DFT results

DFT (r2SCAN) predicts that hafnium monosilicide (No. 194) has a bulk modulus of 94 GPa.

DFT (PBEsol) gives Zr3TiO8 (No. 215) a bulk modulus of 226 GPa.